Simulation summary

| Crystal | Functional | Remark | Result |
|---|---|---|---|
| PbZrO3 (001)/InP (100) interface | r2SCAN+rVV10 | - | separation work 1.17 J m⁻²; minimum distance across the interface d_min 2.12 Å; interface dipole Δ -0.441 eV |
| Fe/InAlAs2 (110) stack | r2SCAN with HSE06 band edges | this method failed a lab check: a barrier's change between two contacts on one III–V crystal; this method failed a lab check: a barrier's change between two nitrides or other such compounds on Si or Ge | barrier height Φ_Bn 0.386 eV; barrier height Φ_Bp 0.974 eV |